Q: What does r²SCAN give for BaAg2SnS4 [I222]?
A: The elastic constant (C44) is 14.6 GPa, the elastic constant (C55) is 16.7 GPa and the elastic constant (C66) is 18.8 GPa.

Q: What does r²SCAN give for β-strontium monoaluminate [P6_3, hexagonal]?
A: The elastic constant (C11) is 164 GPa, the elastic constant (C12) is 78.6 GPa, the elastic constant (C13) is 46.8 GPa, the elastic constant (C33) is 134 GPa and the elastic constant (C44) is 46.8 GPa.

Q: What does r2SCAN and HSE06 give for orthorhombic Cu(NO3)2 (copper dinitrate) [Pmn2_1, orthorhombic]?
A: The elastic constant (C44) is 16.9 GPa, the elastic constant (C55) is 8.9 GPa and the elastic constant (C66) is 4.8 GPa.

Task: estimate the r2SCAN+rVV10 and r2SCAN result for tetragonal BeAg2SiTe4 [I-4, tetragonal].
Answer: elastic constant (C16) -0.2 GPa

Task: estimate the r²SCAN result for hexagonal YBaGe4N7 [P6_3mc, hexagonal].
Answer: elastic constant (C11) 280 GPa, elastic constant (C12) 98.2 GPa, elastic constant (C13) 90.3 GPa, elastic constant (C33) 299 GPa and elastic constant (C44) 88.9 GPa

Task: estimate the r²SCAN result for trigonal ZnTa2O6 (zinc tantalate) [P321, trigonal].
Answer: elastic constant (C11) 331 GPa, elastic constant (C12) 152 GPa, elastic constant (C13) 165 GPa, elastic constant (C33) 346 GPa, elastic constant (C44) 125 GPa and elastic constant (C14) 4.1 GPa

Task: estimate the r2SCAN+U result for rhombohedral Al3CoO6 [R3, rhombohedral].
Answer: elastic constant (C11) 488 GPa, elastic constant (C12) 159 GPa, elastic constant (C13) 143 GPa, elastic constant (C33) 474 GPa, elastic constant (C44) 165 GPa and elastic constant (C14) 8.1 GPa

Q: What does r2SCAN+rVV10 and r2SCAN give for orthorhombic GeSe2 (germanium(IV) selenide) [Fdd2, orthorhombic]?
A: The elastic constant (C11) is 46.0 GPa, the elastic constant (C12) is 11.1 GPa, the elastic constant (C13) is 16.3 GPa, the elastic constant (C22) is 59.2 GPa, the elastic constant (C23) is 7.9 GPa and the elastic constant (C33) is 24.1 GPa.

Q: What does r2SCAN+rVV10 and r2SCAN give for orthorhombic AlBiBa2Te5 [Cmc2_1, orthorhombic]?
A: The elastic constant (C44) is 11.2 GPa, the elastic constant (C55) is 31.8 GPa and the elastic constant (C66) is 19.5 GPa.

Task: estimate the r²SCAN result for orthorhombic AlLa3O6 [Cmc2_1, orthorhombic].
Answer: elastic constant (C11) 195 GPa, elastic constant (C12) 73.5 GPa, elastic constant (C13) 92.0 GPa, elastic constant (C22) 189 GPa, elastic constant (C23) 93.7 GPa and elastic constant (C33) 234 GPa

Task: estimate the r2SCAN+U and HSE06 result for orthorhombic KVO(PO4) (potassium vanadyl phosphate) [P2_12_12_1, orthorhombic].
Answer: elastic constant (C11) 72.9 GPa, elastic constant (C12) 17.9 GPa, elastic constant (C13) 22.6 GPa, elastic constant (C22) 56.3 GPa, elastic constant (C23) 40.2 GPa and elastic constant (C33) 74.2 GPa

Task: estimate the r2SCAN+rVV10 and r2SCAN result for orthorhombic SiTe (silicon monotelluride) [Cmc2_1, orthorhombic].
Answer: elastic constant (C44) 9.8 GPa, elastic constant (C55) 9.3 GPa and elastic constant (C66) 25.4 GPa